Simulation summary

- CaAu2Al in Pnma, No. 62, In-on-Al substitution, site fraction 1/8: r2SCAN lattice parameter a 7.534 Å, lattice constant b 7.130 Å, cell length c 6.184 Å, average nearest-neighbor distance at the 6-coordinate dopant site 2.803 Å, relative change in mean atomic volume 1.664 %